Q: What does r²SCAN+rVV10 give for monoclinic Ta2PtSe4S2 (C2/m)?
A: The absorption of a small sphere in water (400 to 700 nm) is 6.9 μm²/μm³ and the absorption of a small sphere in water (700 to 1350 nm) is 4.9 μm²/μm³.

Q: What does r²SCAN+U give for tetragonal PbCoF4 (I41/a)?
A: The theoretical band gap is 4.11 eV.

Task: estimate the r²SCAN result for monoclinic Mo2Cr3C2 (C2/m).
Answer: magnetisation 0.12 T and spin polarisation at Fermi level 14 %

Task: estimate the r²SCAN result for monoclinic CsIrP4O12 (P21).
Answer: nearest neighbours (P–O) 1.46 Å, nearest neighbours (Ir–O) 2.03 Å and nearest neighbours (Cs–O) 2.96 Å

Task: estimate the r²SCAN result for hexagonal Sc5TiAl3 (P63/mcm).
Answer: shear modulus 51.7 GPa, Young's modulus 127 GPa, Poisson ratio 0.22, density 3.17 g/cm³, hydrostatic bulk modulus 76.3 GPa and universal anisotropy index 0.19

Q: What does r²SCAN+rVV10 give for monoclinic SrSnGe2S6 (C2/c)?
A: The field gradient Vzz (Ge) is -5.73 ×10²¹ V/m², the field gradient's asymmetry (Ge) is 0.83, the quadrupole coupling size (Ge) is 27.1 MHz and the highest NQR line (Ge) is 4.26 MHz.

Task: estimate the r²SCAN result for SrCo2B2 (I4/mmm).
Answer: bulk modulus 110 GPa

Task: estimate the r²SCAN result for tetragonal Ca2Au4Ga3Al (P-4m2).
Answer: states at the Fermi level per eV per atom of its element (Ca 3d) 0.39, states at the Fermi level per eV per atom of its element (Au 5d) 0.095, states at the Fermi level per eV per atom of its element (Ga 4s) 0.045, states at the Fermi level per eV per atom of its element (Ga 4p) 0.51 and states at the Fermi level per eV per atom of its element (Al 3p) 0.43